DFT results

reaction MoH((CH3)3CN)2Cl* → Mo((CH3)3CN)2Cl* + H* on Mo(110) / RPBE//rev-vdW-DF2 (remark: this method puts whole depositions too far uphill; a ligand is bound by another atom than usual) / reaction energy relative to isolated adsorbed species, without coadsorbate interactions: 0.10 eV
CH$_3$CH$_2$C* → CH$_3$CHC* + H* on Al/Sc-terminated Al$_3$Sc(111) / rev-vdW-DF2 (remark: not checked against measurements) / reaction energy relative to isolated adsorbed species, without coadsorbate interactions: -0.29 eV
amorphous HfO2 with 6.7 OH per nm², reaction O-H* + Hf(NMe2)4 → O-Hf(NMe2)3* + HNMe2 (Hf(NMe2)4 = tetrakis(dimethylamido)hafnium) at a full inhibitor layer of chlorotrimethylsilane (bound by SiMe3Cl + H* → SiC3H9* + HCl; 2.5 per nm²), less one molecule per cell,, 1.19 nm² cell / ωB97M-V//r2SCAN+rVV10 (remark: not checked against measurements; one patch of a glass that a learned potential made) / energy change of reaction from isolated reactants to adsorbed products: -2.08 eV / reaction energy from the separated reactants to the separated products: -1.67 eV
elementary step SiH$_2$F* + * → SiH$_2$* + F* on Ir(211) / optB88-vdW//rev-vdW-DF2 (remark: not checked against measurements; a pose with a barely broken bond is lower) / reaction energy relative to isolated adsorbed species, without coadsorbate interactions: 0.32 eV
elementary step *CH$_3$C(O)$_2$CHC(CH$_3$)O → *acac + *O over Cu(111), acac: acetylacetonate / RPBE//rev-vdW-DF2 (remark: not checked against measurements) / reaction energy relative to isolated adsorbed species, without coadsorbate interactions: -0.60 eV
elementary step CH$_3$CNHCH* + * → CH$_3$CNHC* + H* on Ru(0001) / RPBE//rev-vdW-DF2 (remark: not checked against measurements) / reaction energy relative to isolated adsorbed species, without coadsorbate interactions: -0.04 eV
the reaction cyclo[C(CH2CH3)(SiCl)CHCHCHCH]* → (EtCp)* + SiCl* on Ru/Si-terminated CsCl-type RuSi(110) / r2SCAN+rVV10//rev-vdW-DF2 (remark: not checked against measurements) / reaction energy relative to isolated adsorbed species, without coadsorbate interactions: 0.11 eV
splitting of the adsorbed amidinate complex Ni(CH$_3$NC(CH$_3$)NCH$_2$)(Me-amd) into Ni(Me-amd) and CH$_3$NC(CH$_3$)NCH$_2$ adsorbates on NiSi(111) terminated by nickel and silicon, Me-amd: N,N'-dimethylacetamidinate / rev-vdW-DF2 (remark: this method puts whole depositions too far uphill) / reaction energy relative to isolated adsorbed species, without coadsorbate interactions: -0.33 eV
a-SiO$_2$ in the dried state (surface concentration of free OH: 1.4/nm²) with Si sites that are strained and exposed, reaction HfCl4 → HfCl3* + Cl* at a full inhibitor layer of butanethiol (bound by BuSH → C4H9S* + H*; 0.7 per nm²), cell footprint 1.45 nm² / optB88-vdW//r2SCAN+rVV10 (remark: not checked against measurements; one patch of a glass that a learned potential made; the slab has a lower form) / energy change of reaction from isolated reactants to adsorbed products: -1.08 eV
surface decomposition of CH$_3$C(CH$_2$)N* to CH$_2$C(CH$_2$)N* + H* on the Si termination of NiSi$_2$(111) / r2SCAN+rVV10//rev-vdW-DF2 (remark: not checked against measurements) / reaction energy relative to isolated adsorbed species, without coadsorbate interactions: -0.08 eV
otherwise H-passivated Si(001)-2×1 surface with rebonded SB steps, reaction SiH2(g) → SiH2* (addition to dangling bonds; the Si atom bridges the two sites) at the two atoms of the upper terrace's last dimer (bare Si and bare Si), cell cross-section 4.73 nm² parallel to the surface / HSE06-D3(BJ)//r2SCAN+rVV10 (remark: not checked against measurements; a structure isn't fully relaxed) / ΔE$_{rxn}$ from the separated reactants to the product: -3.78 eV
chlorine transfer from adsorbed SiCl$_2$N(CH$_3$)$_2$ to the Si-terminated (10$\bar{1}$1) surface of hexagonal MoSi$_2$ to form adsorbed SiClN(CH$_3$)$_2$ / r2SCAN+rVV10//rev-vdW-DF2 (remark: not checked against measurements) / reaction energy relative to isolated adsorbed species, without coadsorbate interactions: -0.71 eV
reaction Ta(N(CH3)2)4(NH2)* → Ta(HN(CH3)2)(N(CH3)2)3(NH)* on N-terminated ε-TaN(10-11) / r2SCAN+rVV10//rev-vdW-DF2 (remark: this method puts whole depositions too far uphill) / reaction energy relative to isolated adsorbed species, without coadsorbate interactions: -0.44 eV
cyclo[CH(SiCl$_3$)CHCHCHCH]* → cyclo[CH(SiCl$_2$)CHCHCHCH]* + Cl* on C54-type TiSi$_2$(111) with Si termination / RPBE//rev-vdW-DF2 (remark: not checked against measurements) / reaction energy relative to isolated adsorbed species, without coadsorbate interactions: -0.11 eV
SiH$_3$(ads) → SiH$_2$(ads) + H(ads) on Si-terminated tetragonal WSi$_2$(112) / optB88-vdW//rev-vdW-DF2 (remark: not checked against measurements) / reaction energy relative to isolated adsorbed species, without coadsorbate interactions: -0.34 eV
amorphous Al$_2$O$_3$ surface bearing 7.2 OH groups per nm², reaction C4H12NSi* + H2O → C4H13NOSi + H* at a full inhibitor layer of bis(dimethylamino)dimethylsilane (bound by SiMe2(NMe2)2 + H* → SiC4H12N* + C2H7N; 1.8 per nm²), cell footprint 1.11 nm² / r2SCAN+rVV10 (remark: this method missed its lab check on layers' densities and losses; one patch of a glass that a learned potential made; the slab has a lower form) / energy change of reaction from isolated reactants to adsorbed products: 0.36 eV / reaction energy from the separated reactants to the separated products: 1.16 eV / ΔE, separated reactants → separated products, annealed surface: 1.00 eV / by-product desorption energy: 0.80 eV